Simulation summary

We ran DFT-LDA on the (001) surface of Ti2Ag (I4/mmm, no. 139) (11.9 Å thick layer) and found that its E_vac − E_F is 4.27 eV. When Cu substituting for Zn in a sheet of MgMnZn2Cl8 (site fraction 1/6) is calculated with DFT (PBEsol), the E_vac − E_F is 6.39 eV. When the (11-20) surface of CuZnSe2 (R3m, no. 160) (5.9 Å thick layer) is calculated with r2SCAN+D3(BJ), the E_vac − E_F is 5.85 eV. We ran DFT (PBE) on a (110) film of NiAl (about 12 Å thick, with Si for the outermost Al) and found that its E_vac − E_F is 4.91 eV. When the (110) surface of rock-salt titanium mononitride (4.5 Å thick layer) is calculated with r2SCAN meta-GGA, the E_vac − E_F is 3.13 eV. As measured, TiN (Fm-3m) has a work function of 3.74 eV. We ran DFT-LDA on the (001) surface of AuZr2 (I4/mmm, no. 139) (22.8 Å thick layer) and found that its E_vac − E_F is 4.20 eV. We ran DFT (PBEsol) on the (11-20) surface of MgNiO2 (R-3m, no. 166) (8.9 Å thick layer) and found that its E_vac − E_F is 4.00 eV. We ran DFT (PBEsol) on the (110) surface of B2 ruthenium aluminide (6.4 Å thick layer) and found that its E_vac − E_F is 4.80 eV. We ran DFT (PBEsol) on the (100) surface of B11 TiAg (P4/nmm, no. 129) (4.3 Å thick layer) and found that its E_vac − E_F is 3.94 eV. When a thin (0001)-oriented layer of niobium disilicide (ca. 9 Å thick, outermost niobium exchanged for molybdenum) is calculated with DFT (PBEsol), the E_vac − E_F is 4.45 eV. When the (110) surface of GaSnTe2 (P4/mmm, no. 123) (12.2 Å thick layer) is calculated with r2SCAN meta-GGA, the E_vac − E_F is 4.59 eV. We ran r2SCAN meta-GGA on the (11-20) surface of AgCu2Sn (P-6m2, no. 187) (6.1 Å thick layer) (remark: doubtful: the cells may differ in a second way, such as a distortion that only some of them made, so their differences needn't come from the stated change) and found that its E_vac − E_F is 4.33 eV.